Computed values

Q: What does r²SCAN+rVV10 give for Cl6INb3Te (No. 156)?
A: The layer spacing in the crystal is 6.65 Å and the shortest contact between layers is 3.59 Å.

Task: estimate the r²SCAN+rVV10 result for AgNbO(SeO3)2 (Cmcm).
Answer: layer spacing in the crystal 5.35 Å and shortest contact between layers 2.81 Å

Task: estimate the r²SCAN+rVV10 result for O13Re2S2 (No. 32).
Answer: layer spacing in the crystal 5.87 Å and shortest contact between layers 2.65 Å

Task: estimate the r²SCAN+rVV10 result for GeS (No. 62).
Answer: layer spacing in the crystal 5.29 Å and shortest contact between layers 3.38 Å

Q: What does r²SCAN+rVV10 give for BiCu (No. 51)?
A: The layer spacing in the crystal is 8.02 Å and the shortest contact between layers is 3.96 Å.

Task: estimate the r²SCAN+rVV10 result for FeTe2V (No. 53).
Answer: layer spacing in the crystal 7.27 Å and shortest contact between layers 4.01 Å

Q: What does r²SCAN+rVV10 give for K2Cu(C2O4)2·4H2O (P21/c)?
A: The layer spacing in the crystal is 7.29 Å and the shortest contact between layers is 1.77 Å.

Task: estimate the r²SCAN+rVV10 result for MoSe6Ta2 (No. 12).
Answer: layer spacing in the crystal 6.47 Å and shortest contact between layers 3.62 Å

Task: estimate the r²SCAN+rVV10 result for BaSr2Al2 (Cmc21).
Answer: layer spacing in the crystal 12.97 Å and shortest contact between layers 4.52 Å

Q: What does r²SCAN+rVV10 give for HoIS (No. 59)?
A: The layer spacing in the crystal is 9.13 Å and the shortest contact between layers is 4.22 Å.

Q: What does r²SCAN+rVV10 give for NPSr6 (No. 12)?
A: The layer spacing in the crystal is 6.48 Å and the shortest contact between layers is 4.46 Å.

Task: estimate the r²SCAN+rVV10 result for Bi2Mg (No. 63).
Answer: layer spacing in the crystal 5.96 Å and shortest contact between layers 3.93 Å